First-principles data

At the HSE06 level, B8C4SeS3 (C2) shows an average bond length from S to its 4 closest atoms of 1.964 Å and an average bond length from Se to its 4 closest atoms of 2.021 Å. According to r²SCAN, trivanadium tetrasulfide (V<sub>3</sub>S<sub>4</sub>) (C2/m, no. 12) has an average bond length from S to its 4 closest atoms of 2.400 Å. At the r²SCAN level, MgCd3SeSTe2 (Cm) shows an average bond length from S to its 4 closest atoms of 2.546 Å and an average bond length from Se to its 4 closest atoms of 2.645 Å. According to r²SCAN, Cd1 Hg4 S3 Se1 Te1 (C222, no. 21) has an average bond length from S to its 4 closest atoms of 2.583 Å. According to GGA-PBEsol, Ce2 Cu2 O2 S1 Te1 (Imma, no. 74) has an average bond length from S to its 4 closest atoms of 2.397 Å. According to HSE06, B8 C4 S1 Se3 (C2, no. 5) has an average bond length from S to its 4 closest atoms of 2.006 Å and an average bond length from Se to its 4 closest atoms of 2.060 Å. At the HSE06 level, Cd4 S2 Se1 Te1 (Cm, no. 8) shows an average bond length from S to its 4 closest atoms of 2.585 Å and an average bond length from Te to its 4 closest atoms of 2.781 Å. According to r²SCAN, Cd1 Hg4 S2 Se3 (P1, no. 1) has an average bond length from S to its 4 closest atoms of 2.574 Å. According to r²SCAN, Ag2 S1 Se5 Ta2 (Cm, no. 8) has an average bond length from S to its 4 closest atoms of 2.673 Å and an average bond length from Se to its 4 closest atoms of 2.698 Å. At the r²SCAN level, Hf1 S3 Zr1 (C2/m, no. 12) shows an average bond length from S to its 4 closest atoms of 2.572 Å. At the GGA-PBEsol level, Al1 Mg2 Na1 S3 Se1 (Cm, no. 8) shows an average bond length from S to its 4 closest atoms of 2.475 Å and an average bond length from Se to its 4 closest atoms of 2.588 Å. At the HSE06 level, Cd3 Mg1 S2 Te4 Zn2 (Cm, no. 8) shows an average bond length from S to its 4 closest atoms of 2.506 Å and an average bond length from Te to its 4 closest atoms of 2.762 Å. At the r²SCAN level, Ag3 F1 S2 Se1 Te1 (Cm, no. 8) shows an average bond length from S to its 4 closest atoms of 2.486 Å and an average bond length from Se to its 4 closest atoms of 2.656 Å. According to GGA-PBEsol, Cd2 Mg2 S1 Se5 Zn2 (C2, no. 5) has an average bond length from S to its 4 closest atoms of 2.415 Å and an average bond length from Se to its 4 closest atoms of 2.554 Å. According to r²SCAN, ordered PdSe<sub>0.875</sub>S<sub>0.125</sub> (P1, no. 1) has an average bond length from S to its 4 closest atoms of 2.372 Å. At the r²SCAN level, Be1 Hg3 S2 Te2 (Amm2, no. 38) shows an average bond length from S to its 4 closest atoms of 2.525 Å.